With r2SCAN+rVV10, we obtain for the band of the antisymmetric Hf-O stretch of O bonded to C and Hf (one mode per cell) at the reacting site after the step O-H* + Hf(OMe)4 → O-Hf(OMe)3* + MeOH on α-cristobalite SiO₂(101) surface with 4.9 single silanol groups per nm² (1.6 nm² supercell) (remark: the product may have lower forms; less sure, as it couples to atoms that were held) a band composition (share of the assigned motion) of 77 %.
Calculations on the band of the rock of GeH3 bonded to Si (mixed with the motion of the slab's own bonds; 2 modes per cell) at the reacting site after the step GeH4(g) → GeH3* + H* (at two bonded surface atoms (bare Si and bare Si)) on Si(110) with adsorbed H covering the rest of the surface (1.3 nm² supercell) with r2SCAN+rVV10 (remark: the product may have lower forms) yield a band composition (share of the assigned motion) of 65 %.